HISS run on monoclinic ZrK2F6 in C2/c, (0 1 0) surface plane, 11.4 Å thick film finished: calculated smallest direct gap = 8.966 eV
r2SCAN+rVV10 run on orthorhombic NiHf3Ge2 in Pnma finished: density of states within about 0.4 eV of the Fermi level = 0.530 states/eV per atom
PBEsol run on TaHf2Se6, 2D sheet finished: work function = 4.9 eV
r2SCAN+D3(BJ) run on monoclinic Sc4AsS2 in P21/m finished: density of states within about 0.4 eV of the Fermi level = 0.544 states/eV per atom
r²SCAN run on BaCaCu2Si2 in P-3m1 finished: formation energy = -0.4 eV per atom
r2SCAN+D3(BJ) run on Ga2Si2O7 in P21/c, (010) surface, 9.4 Å film finished: electron affinity = 4.7 eV
r²SCAN run on MnPd4Ni4 in I4/mmm finished: volume = 13 Å³ per atom
HSE06 run on chalcopyrite CdSiAs2, point defect Se(Cd), 1/10 substitution finished: calculated widest gap near the Fermi level = 1.438 eV, calculated gap between filled and empty levels = 1.438 eV; vs experiment: undoped CdSiAs2 (chalcopyrite, I-42d): band gap 1.55 eV (298 K, direct)
MACE-MPA-0 (machine-learned potential) run on Y2ScCu3 in P4/mmm finished: lowest optical phonon at the zone centre (negative if imaginary) = 72.97 cm⁻¹
MS0 run on orthorhombic CsB3H8 in Cmcm, point defect H(i)⁰, 72 atoms per supercell, pure elements as reference (remark: doubtful: it includes the strain energy of another functional's geometry) finished: formation energy = 2.5 eV
HSE06 run on Sr2Mg4Sn3Bi in P-4m2, neutral Mg vacancy (site 2 of 3), 30-atom cell (remark: doubtful) finished: density of states within about 0.4 eV of the Fermi level = 0.243 states/eV per atom
r²SCAN run on VCaO3, (100) slab, roughly 8 angstroms thick finished: magnetic moment = 0.2 μB per atom